rev-vdW-DF2 run on CH3C(C)CHC(C)CH2(ads) on Ru(10-15) finished: d_min(C–Ru), adsorbate C to surface Ru = 2.02 Å, d_min(H–Ru), adsorbate H to surface Ru = 1.97 Å, longest C-C bond length in the adsorbate = 1.51 Å, C-H bond length of the adsorbed species = 1.16 Å